(-111) face of monoclinic-phase HfO2 hydroxylated to 2.3 terminal and 2.3 bridging OH nm⁻² with 2.3 coadsorbed H2O nm⁻², surface Hf atom (bonded to 6 O, and to N of the adsorbate; 1.9 Å below the adsorbate-free surface's top heavy atom) beside intact adsorbed pyridine, coverage 0.76 per nm²
functional: r2SCAN ΔSCF on r2SCAN+rVV10 geometries
remark: its lab check passed, but had no case like this; its calibration, in a metal, may not carry over; less sure for a transition metal in a compound
BE(Hf 4f7/2) relative to E_vac of the surface prior to adsorption (single-line experimental calibration): 21.07 eV